Computed values

## zinc telluride (ZnTe), Hᵢ center, total magnetic moment 0 μB for q = +1 and 1 μB for q = 0
DFT-r2SCAN results
remark: one charge is never the lowest (negative U); such energies were too low in their lab check
vertical electron photoionization energy of the defect in charge state 0: 1.20 eV
photon energy of vertical emission on hole capture at charge 0, if radiative: 0.60 eV

## vacancy-compensated Ba-doped Hf₀.₅Zr₀.₅O₂ in the antipolar Pbca structure, 6.25% Ba on cation sites, 3.12% V_O on O sites, on a (001) polar-phase template at +2% epitaxial strain, in its own energetically favored orientation, one Hf₁₅Zr₁₅Ba₂O₆₂ quasirandom configuration
HSE06 on r²SCAN+rVV10 geometries results
remark: not checked against measurements
energy of the highest filled state with respect to the polar Pca2_1 film's, with the anions as the alignment reference: -0.15 eV
conduction-band offset relative to the polar Pca21 film (anion-aligned): 0.13 eV

## cubic ruthenium (Ru) (Fm-3m), triaxial tension, σ_1 = σ_2 = σ_3
DFT-r2SCAN results
remark: run without spin, though a magnetic state lies lower at the highest stress; past the first instability in r2SCAN
min. phonon freq. (4% avg. linear strain, small-supercell q-points, excl. Γ acoustic modes, imaginary if < 0): -2.61 THz
min. phonon freq. (8% avg. linear strain, small-supercell q-points, excl. Γ acoustic modes, imaginary if < 0): -4.80 THz
min. phonon freq. (12% avg. linear strain, small-supercell q-points, excl. Γ acoustic modes, imaginary if < 0): -5.44 THz

## lanthanum- and potassium-codoped perovskite BaZrO₃, 1 La and 1 K for Ba per 8 formula units, lowest-energy config. found, stress = 0, SG P-4m2
r²SCAN+rVV10 results
remark: not checked against measurements
mean Ba–X distance (X = bonded atom): 2.914 angstrom
shortest Ba–ligand distance: 2.756 angstrom
effective coordination number (ECN) of barium: 11.1
maximum displacement of barium atoms from their ideal sites: 0.04 angstrom
mean K–X distance (X = bonded atom): 2.984 angstrom
shortest K–ligand distance: 2.812 angstrom

## transition state of the gas-phase silylation Ni(EtCp)2 + SiH4 → Ni(EtCp)(SiH3) + EtCpH, triplet path; EtCpH: 1-ethylcyclopentadiene
ωB97X-D3(BJ) results
Ni···C separation in the bond undergoing cleavage: 2.15 angstrom
Mayer bond order of the breaking Ni–C bond: 0.94
H···Si separation in the bond undergoing cleavage: 2.00 angstrom
Mayer bond order of the breaking H–Si bond: 0.30
Ni-Si distance (forming bond): 2.38 angstrom
Mayer bond order (MBO) of the Ni–Si bond being formed: 0.62

## Cl/Rh(111) with 5.4 Cl atoms nm⁻² adsorbed on the originally clean surface, removal of one surface atom as RhCl3(g), 0.75 nm² supercell
rev-vdW-DF2//r²SCAN+rVV10 results
remark: not checked against measurements; an upper bound; r2SCAN+rVV10's magnetism here may be an artefact
minimum removal energy over the sites sampled, any ligands coming from the surface: 7.58 eV

## pristine Pd(111), ordered monolayer of the amine C4H11N (R-NH2 → RNH2*, R = butyl)
r²SCAN+rVV10 on rev-vdW-DF2 geometries results
remark: this kind of calculation missed its lab check; r2SCAN+rVV10's magnetism here may be an artefact
surface density that minimises the energy per adsorbed molecule (3.81, 4.36 and 5.09 compared): 3.81 molecules/nm²

## Mn diffusion along the Σ5 (001) twist grain boundary in fcc Cu
DFT-PBEsol results
remark: the same calculation in r2SCAN missed its lab check; may depend on the cell's width
activation enthalpy of diffusion in the [-130] direction, including any defect formation enthalpy: 1.02 eV
minimum activation energy over directions, referenced to bulk diffusion: -1.02 eV
Q_gb,min − Q_bulk + E_seg: -1.16 eV

## Bi at the Cu(111)/N-terminated wurtzite AlN(000-1) coincidence interface, substituting for Cu 2.9 Å from the interface plane, one solute atom per 0.72 nm², matched at 13:9 surface cells, rotated by 13.9°, AlN strained by -2.2% and -2.2%
DFT-r2SCAN results
remark: not checked against measurements; an idealized interface, with no sites tried inside the AlN; the cell's two interfaces act on each other across the thin layer; may depend strongly on the coverage
E_seg vs. substitutional solute in bulk Cu (E_seg < 0: segregation favored): -1.16 eV

## pristine W(110), ordered monolayer of the alcohol C10H5F17O (R-OH → RO* + ½ H2, R = 1H,1H,2H,2H-perfluorodecyl), areal density 2.83 nm⁻², 1-molecule supercell
BEEF-vdW on rev-vdW-DF2 geometries results
remark: not checked against measurements
per-molecule reaction energy ΔE_r (from the uncoated surface and gaseous reactant, ΔE_r < 0 favorable): -2.16 eV
bare-substrate work function: 5.07 eV

## interstitial-type O defect near the boundary of non-crystalline HfO₂ on non-crystalline InGa₃Zn₂O₈, 4.1 Å into amorphous HfO₂ from interface 2, bonded to 2 Hf + 1 O at charge 0 and to 5 Hf at charge -2, E_F at the VBM of amorphous InGa₃Zn₂O₈, relative to O₂ molecules
DFT-r2SCAN results
remark: one site in one model; not checked against measurements
defect formation energy in charge state 0: 1.14 eV

## bare a-Al₂O₃ surface, surface Al atom (bonded to 4 O, and to Cl of the adsorbate; 1.0 Å below the adsorbate-free surface's top heavy atom) beside reacted ZrCl4 (split into Cl3Zr (on Al and O) and Cl (on Al)), areal coverage of 0.90 per square nanometer
PBEsol ΔSCF on r²SCAN+rVV10 geometries results
remark: its lab check passed, but had no case like this; one small patch, and a learned potential made the glass; its calibration, in a metal, may not carry over; other products may be lower
Al 2p3/2 core ionization energy (relative to the vacuum level of the surface with no adsorbate, calibrated using one experimental peak): 80.09 eV

## the gas-phase protolysis GeH4 + CH3CH(CH3)OH → GeH3OCH(CH3)2 + H2
transition-state theory with Eckart tunneling on ωB97M-V//ωB97X-D3(BJ) results
remark: this method missed its lab check on rates
log₁₀ of the second-order rate constant (cm³ molecule⁻¹ s⁻¹) in the infinite-pressure limit at 100 °C: -37.9
log₁₀ of the second-order rate constant (cm³ molecule⁻¹ s⁻¹) in the infinite-pressure limit at 200 °C: -32.8
log₁₀ of the second-order rate constant (cm³ molecule⁻¹ s⁻¹) in the infinite-pressure limit at 300 °C: -29.4
log₁₀ of the second-order rate constant (cm³ molecule⁻¹ s⁻¹) in the infinite-pressure limit at 400 °C: -27.0

## gallium nitride (GaN), Os(Ga) center, charge 0, spin 1/2, about Cs symmetry, nucleus: Ga with 4 N at 1.95 to 1.96 Å, 3.21 Å from the atom with the most spin
DFT-HSE06 results
remark: the isotropic part lacks core polarization
smallest-magnitude principal value of the ⁶⁹Ga hyperfine tensor: 71.8 MHz
middle principal value of A(⁶⁹Ga) by magnitude: 72.5 MHz
largest-magnitude principal value of the ⁶⁹Ga hyperfine tensor: 80.4 MHz

## a-In–Ga–Zn–O with cation ratio In:Ga:Zn = 5:1:3, Zn atom (bonded to 5 O; 3.70 Å from the defect) at interstitial H (charge +1; as a hydroxyl; nearest metals In at 2.5 Å, Ga at 2.5 Å, Zn at 2.9 Å, In at 2.9 Å and In at 3.1 Å)
DFT-r2SCAN results
remark: not checked against measurements; a learned potential made the glass; includes a lasting rearrangement of the glass; without the cell's charged background, about 0.2 eV higher per unit of positive charge; with the core hole its sign may differ
Zn 1s BE shift (initial state only) vs. mean Zn BE of the defect-free film: 0.03 eV
initial-state Zn 1s core-level binding energy shift relative to the same atom in the defect-free structure: 0.07 eV

## GaP (F-43m), interstitial Ni at the P core of the perfect 60° dislocation, Burgers vector 1/2⟨110⟩, line along ⟨110⟩, glide plane (111), core structure: glide set, with a 5/7 ring and a single period, one defect per 15.4 Å of line
HSE06 on r²SCAN geometries results
remark: the same calculation in r2SCAN missed its lab check in Si
defect–dislocation binding energy at E_F = E_V + 0.68 eV, positive for attraction: 1.63 eV
defect–dislocation binding energy at E_F = E_V + 1.51 eV, positive for attraction: 1.34 eV